| formula | symmetry | system | functional | quadrupole coupling eQVzz/h of ²⁷Al [MHz] | net spin on the atom (in its Voronoi cell) [electrons] |
|---|---|---|---|---|---|
| wurtzite AlN | P63mc | Sc on Al's site next to a vacancy of Al, charge 0, spin 3/2, about Cs symmetry, nucleus: Al with 4 N at 1.86 to 1.89 Å, 3.8 Å from the atom with the most spin, mean of 2 alike | PBEsol on HSE06 geometries | -3.13 | 0.002 |
| alpha-Al2O3 | R-3c | interstitial Ta, charge 0, spin 1/2, about C1 symmetry, nucleus: Al with 5 O at 1.79 to 2.05 Å, 2.31 Å from the atom with the most spin | DD-PBE0 on HSE06 geometries | -14.4 | 0.008 |